Simulation summary

Calculations on Sn in place of one Rh atom 2.3 Å below the Al/Rh-terminated RhAl(110) surface with rev-vdW-DF2 (remark: metastable, as a structure with a displaced host atom lies over 1 eV lower) yield a perpendicular height of tin measured from the outermost atoms of the clean surface of -1.94 Å, an off-site relaxation distance of tin of 0.32 Å, a nearest-neighbor Sn–Rh distance of 2.72 Å, a nearest-neighbor Sn–Al distance of 2.73 Å, an atoms-in-molecules (AIM) charge of tin of -0.20 e and a maximum host-atom displacement of 0.50 Å.
Calculations on Al(C₂H₅)₃ adsorbed on the C₂H₅-precovered Al-terminated RuAl(100) surface (4.7 C₂H₅/nm²) (supercell area of 1.07 nm²) with rev-vdW-DF2 yield a longest aluminum-carbon bond length in the adsorbate of 1.99 Å and an intramolecular C–C bond length of the adsorbed species of 1.54 Å.
Calculations on gaseous Ga(O2CH)3⁺ (doublet, rearranged, cation of: tris(formato)gallium) with ωB97X-D3(BJ) yield a minimum Ga-O distance of 1.933 Å.
With optB88-vdW//r2SCAN+rVV10, we obtain for the reaction [C3H7O]* + Hf(NMe2)4 → NMe2* + [C3H7O]Hf(NMe2)3 (Hf(NMe2)4 = tetrakis(dimethylamido)hafnium) at a full inhibitor layer of isopropanol (bound by iPrOH → C3H7O* + ½ H2; 4.0 per nm²) on W(110) (clean surface) (surface cell area 1.48 nm²) (remark: not checked against measurements; a structure isn't fully relaxed; includes a rearrangement of the surface; the top may be a constrained point on the way into the layer) an E_TS relative to the separated reactants of 1.64 eV.
With r2SCAN, we obtain for an O atom (neighbours Ga at 1.88 Å (which has 5 O), Zn at 1.88 Å (3 O), In at 2.13 Å (5 O); 2.53 Å from the defect) at an O vacancy holding two H (charge +1; as two H on metals; the missing O was bonded to 2 Ga and 2 Zn; nearest metals Ga at 1.8 Å, Zn at 2.1 Å, Ga at 2.7 Å, Zn at 3.0 Å and Zn at 3.6 Å) in low-density amorphous InGaZnO₄ (5.24 g/cm³) (remark: a learned potential made the glass; the structure isn't a minimum in HSE06; this form is never the stable one in HSE06) a local s spin magnetization inside the PAW sphere of 0.005 electrons and a p-orbital spin population in the atom's PAW sphere of 0.157 electrons.
Calculations on wurtzite AlN alloyed with Zn and Ge at 25% and 25% of the cation sites, respectively (no applied stress, one SQS realization with cell contents Al₂₄Zn₁₂Ge₁₂N₄₈) with LDA (remark: the same calculation in r2SCAN+rVV10 missed its lab check) yield a thickness-mode electromechanical coupling coefficient kt² of 3.0 %.
With optB88-vdW//r2SCAN+rVV10, we obtain for (tert-butyl)(dimethylamino)dimethylsilane adsorbed on amorphous Si₃N₄ film surface with NH₂ and NH site densities of 4.3 and 4.3 nm⁻², respectively (surface cell area 1.16 nm²) (remark: not checked against measurements; one patch of a glass that a learned potential made; the slab has a lower form) an adsorption energy for molecular (undissociated) adsorption, negative if favorable of -0.86 eV.
Calculations on the gas-phase ion-pair formation e⁻ + BuPO3H2 → CH3CH2CH2CH2PO2OH⁺ (rearranged) + H⁻ + e⁻ (parent molecule: butylphosphonic acid) with B2GP-PLYP-D3(BJ)//ωB97X-D3(BJ) (remark: not checked against measurements) yield a 0 K thermochemical limit for the reaction of 11.60 eV.
With ωB97M-V//ωB97X-D3(BJ), we obtain for the gas-phase dissociation BMe(OH2) → B(OH2) + CH3 (remark: not checked against measurements) a bond dissociation energy D_0 of 4.00 eV.
Calculations on the first intermediate in the aqueous cleavage of the Si-Si bond of SiH2-SiH2 in the ring SiH2(SiH2)3 (a cluster model of amorphous silicon) by HF (3 further explicit waters, etchant at 1 mol/L, associative path; at this point: adduct) with ωB97M-V/SMD//B3LYP-D4 yield a Wiberg index of the scissile Si–Si bond to the leaving group of 0.77, a net atomic charge of the silicon centre from intrinsic atomic orbitals of 0.55 e, an IAO partial charge of the leaving silicon atom of 0.03 e and a Wiberg bond index of the newly formed Si–F bond of 0.30.
With r2SCAN, we obtain for InP (space group F-43m) doped with S to 1.2×10²¹ cm⁻³ (6.25% substitution of P) (periodically repeated neutral impurity, at the pure host's r2SCAN+rVV10 lattice constants, SOC not included) (remark: not checked against measurements) a free-electron count per dopant of 1.
With rev-vdW-DF2, we obtain for the reaction Ta(N(CH3)2)5* → Ta(N(CH3)2)4* + N(CH3)2* on Si-terminated TaSi2(10-12) a Ta-N bond length in the transition state (breaking bond) of 3.03 Å, a modulus of the imaginary harmonic frequency of the transition structure on a rigid slab of 32 1/cm, a Q_ads^TS (Bader, net) of -0.16 e and a ZPE correction to E_a,fwd of 0.10 eV.
Calculations on an In atom (bonded to 5 O; 3.30 Å from the defect) at interstitial H (charge -1; as H on metal; nearest metals Zn at 1.7 Å, In at 1.9 Å, Zn at 2.3 Å, In at 2.7 Å and In at 3.3 Å) in amorphous oxide with a metal composition of In:Ga:Zn = 3:1:1 with LAK on r2SCAN geometries (remark: such values missed their lab check, which had only other elements; a learned potential made the glass; usually not the lowest form at this charge; includes a lasting rearrangement of the glass) yield a ¹¹⁵In C_Q of -225 MHz.
With PBEsol ΔSCF on HSE06 geometries, we obtain for an N atom (bonded to 3 Si at 1.76 to 1.79 Å; 1.8 Å from the defect's centre; 0.9 Å into the 4H-SiC from the interface) at a Si dangling bond (backed by two C and one N) (charge 0; spin moment 1 μB; 0.7 Å into the 4H-SiC from the interface) in a stack of nitrided SiO₂ film on a 4H-SiC(112̄0) substrate (remark: atoms' shifts narrowly missed their lab check; one small model of the interface; the mean of any spin-split line) a ΔBE (N 1s, same atom, with defect minus without) of -0.02 eV.
With a collision-limit estimate on ωB97M-V//PBE0-D3(BJ), we obtain for the gas-phase reaction TiCp2(NH2)2 → TiCp2(NH2) + NH2 (remark: not checked against measurements; unsure, as CCSD(T) disagrees) a log₁₀ of the upper-bound high-pressure-limit rate coefficient in s⁻¹ at 200 °C of -4.5, a log₁₀ of the upper-bound high-pressure-limit rate coefficient in s⁻¹ at 300 °C of -0.6 and a log₁₀ of the upper-bound high-pressure-limit rate coefficient in s⁻¹ at 400 °C of 2.2.
Calculations on a Zr atom (bonded to 3 N and 5 C) of intact adsorbed ZrCp(NMe2)3 on bare Rh(111) slab (surface coverage 1.01 nm⁻²) with PBEsol ΔSCF on r2SCAN+rVV10 geometries (remark: not checked against measurements; less sure for a transition metal in a compound) yield a core-level Zr 3d5/2 binding-energy shift (relative to Zr bonded to 3 N and 5 C in gaseous ZrCp(NMe2)3, after adding the adsorbate-free surface's work function) of 0.43 eV.
With r2SCAN+rVV10, we obtain for Mo_3 cluster on monolayer MoSe₂ (lowest-energy structure found, unreacted with the surface) (remark: this method missed its lab check; rests on an intact structure that is metastable against reacting with the surface; the flat form isn't level) an island binding energy per atom with respect to well-separated adatoms (> 0 if bound) of 1.37 eV, a detachment energy of one atom to an isolated adatom of 2.12 eV, a formation energy per atom relative to the bulk metal of 3.65 eV and a cluster binding energy per atom with respect to atoms in vacuum (> 0 if bound) of 2.33 eV.
With HSE06-D3(BJ)//r2SCAN+rVV10, we obtain for bis(cyclopentadienyl)cobalt adsorbed on a full inhibitor layer of acetic acid (bound by AcOH + OH* → C2H3O2* + H2O; 3.4 per nm²) on amorphous SiO2 with 4.1 OH per nm² (1.45 nm² cell) (remark: not checked against measurements; one patch of a glass that a learned potential made; the slab has a lower form) an adsorption energy for molecular (undissociated) adsorption, negative if favorable of -0.64 eV.
With HISS, we obtain for a Si vacancy near the interface of HfO2 on Si(001) (4.6 Å into the Si from interface 1, the upper (001) face of Si against HfO2, at a site bonded to 4 Si, Fermi level at the VBM of Si, against Si) (remark: one site in one model; the defect moves or rebonds away from this site; not converged with the cell's size; not checked against measurements) a ΔE_f, charge state -1 of 4.07 eV.
Calculations on w-AlN:Gd with Gd at 16.7% of cation sites ((0001) film with ε_xx = ε_yy = +3% in the film plane, one Al₄₀Gd₈N₄₈ SQS supercell, all dipoles reversed together via the layered hexagonal structure) with PBEsol yield a ½ΔP on switching, c-axis component of 104.4 μC/cm2.
With PBEsol, we obtain for a 3-atom Ir cluster adsorbed on Cl-passivated Si(100)-2×1, one Cl bonded to every dimer atom (lowest-energy configuration found, surface reaction allowed) (remark: the same calculation in r2SCAN+rVV10 missed its lab check; may include a change of the surface itself; an atom lies within the surface; it reacts with the surface, and a lower structure may well be missing) a formation energy per atom relative to the bulk metal of 1.12 eV and a cluster binding energy per atom with respect to atoms in vacuum (> 0 if bound) of 7.26 eV.
Calculations on adsorbed Cl atom (Cl_ad) on free-standing monolayer 1T-SnSe₂ with HSE06 (remark: such sites, shapes and spins missed their lab check) yield a net spin polarization N_↑ − N_↓ in the +1 charge state of 0.0 Bohr magnetons, a minimum Cl–Se distance for defect charge +1 of 2.14 Å, a z(Cl) − z(outer atomic plane), charge state q = +1 of 2.05 Å, a Bader charge of Cl for the defect in charge state +1 of -0.28 e, a net spin polarization N_↑ − N_↓ in the 0 charge state of 1 Bohr magnetons and a minimum Cl–Se distance for defect charge 0 of 2.33 Å.
Calculations on a freestanding HfO₂ membrane with (1̄01) faces and 8 cation layers, derived from the monoclinic P21/c polymorph (4 H₂O adsorbed on each surface per 35 Å² cell) with r2SCAN+rVV10 (remark: not checked against measurements) yield a cation interlayer distance d_1,2, counted from the surface and averaged over the two sides of the slab of 1.895 Å, a cation interlayer distance d_2,3, counted from the surface and averaged over the two sides of the slab of 1.994 Å, a cation interlayer distance d_3,4, counted from the surface and averaged over the two sides of the slab of 1.973 Å and a cation interlayer distance d_4,5, counted from the surface and averaged over the two sides of the slab of 1.965 Å.
With LAK, we obtain for Mo2NiB2 (Immm) (r2SCAN structure, axes a < b < c) a mean Fermi velocity v_F of 4.01 ×10⁵ m/s.